compound & symmetry & case & theory & result & expt. \\
\hline
WVS2Se2 & P3m1 & - & rev-vdW-DF2 & mass per unit volume 6.683 g/cm3; average nearest-neighbour interatomic distance 2.428 Å; cell parameter a 3.236 Å; cell parameter along the c axis 12.51 Å; average nearest-neighbor distance at the 6-coordinate V site 2.421 Å & - \\
AlB3P4 & No. 25 & - & r2SCAN+D3(BJ) & mass per unit volume 2.122 g/cm3; average nearest-neighbour interatomic distance 1.909 Å; cell parameter a 3.340 Å; lattice constant b 7.207 Å; cell parameter along the c axis 5.961 Å; average first-shell bond length around the P site 1.911 Å & - \\
A7 Sb & - & - & DFT (r2SCAN) & mass per unit volume 6.422 g/cm3; average nearest-neighbour interatomic distance 2.928 Å; cell parameter a 4.345 Å; cell parameter along the c axis 11.55 Å; shortest interatomic distance involving Sb 2.928 Å & density = 6.697 g/cm³ (α (rhombohedral), 299 K), a = 4.307, c = 11.273 Å (trigonal) \\
NiRu & R-3m & - & DFT (PBEsol) & mass per unit volume 11.02 g/cm3; average nearest-neighbour interatomic distance 2.555 Å; cell parameter a 2.590 Å; cell parameter along the c axis 12.43 Å; average nearest-neighbor distance at the 12-coordinate Ru site 2.573 Å & - \\
OsFe2Pt & No. 123 & - & DFT (PBEsol) & mass per unit volume 16.04 g/cm3; average nearest-neighbour interatomic distance 2.597 Å; cell parameter a 3.827 Å; cell parameter along the c axis 3.513 Å; average nearest-neighbor distance at the 12-coordinate Os site 2.634 Å & - \\
Al3NP2 & No. 156 & - & DFT (r2SCAN) & mass per unit volume 2.578 g/cm3; average nearest-neighbour interatomic distance 2.129 Å; cell parameter a 3.609 Å; cell parameter along the c axis 8.959 Å; average nearest-neighbor distance at the 4-coordinate P site 2.299 Å & - \\
Fe & No. 229 & biaxially strained by +0.8% in the (001) plane & DFT (LDA) & mass per unit volume 8.839 g/cm3; average nearest-neighbour interatomic distance 2.389 Å; minimum distance from Fe to its nearest neighbors 2.389 Å; longest Fe–X distance (X = first-shell neighbor) 2.389 Å; strain component in the direction normal to (001) -0.854 % & unstrained Fe (Im-3m): density = 7897 kg/m³ (293 K) \\
AlP2 & P6/mmm & - & DFT (PBE) & mass per unit volume 3.110 g/cm3; average nearest-neighbour interatomic distance 2.533 Å; cell parameter a 4.091 Å; cell parameter along the c axis 3.276 Å; average nearest-neighbor distance at the 3-coordinate P site 2.362 Å & - \\
PbZnS2 & P-6m2 & - & rev-vdW-DF2 & mass per unit volume 5.047 g/cm3; average nearest-neighbour interatomic distance 2.475 Å; cell parameter a 3.880 Å; average nearest-neighbor distance at the 3-coordinate S site 2.475 Å & - \\
Hf3N4 & No. 220 & - & DFT (PBEsol) & mass per unit volume 9.286 g/cm3; average nearest-neighbour interatomic distance 2.042 Å; cell parameter a 7.507 Å; average nearest-neighbor distance at the 4-coordinate Hf site 2.042 Å & Hf3N4 (cubic (c-Hf3N4), I-43d): density = 13.06 g/cm³ \\
TaNbAs2O10 & No. 6 & - & DFT (r2SCAN) & mass per unit volume 5.555 g/cm3; average nearest-neighbour interatomic distance 1.797 Å; cell parameter a 3.816 Å; lattice constant b 3.691 Å; cell parameter along the c axis 12.38 Å; β angle of the conventional unit cell 90.05 deg & - \\
Pb2ScNbO6 & No. 123 & - & DFT (PBEsol) & mass per unit volume 8.135 g/cm3; average nearest-neighbour interatomic distance 2.133 Å; cell parameter a 4.037 Å; cell parameter along the c axis 8.118 Å; average nearest-neighbor distance at the 12-coordinate Pb site 2.869 Å & - \\